Computed values

(10-10)-oriented Au3Cu2In3Pd surface in P-62m, 13.2 Å thick film by PBEsol => surface formation energy 1.09 J m⁻²
(11-20)-oriented AgC2Li surface in P-6m2, 9.4 Å thick film by PBEsol => surface formation energy 0.29 J m⁻²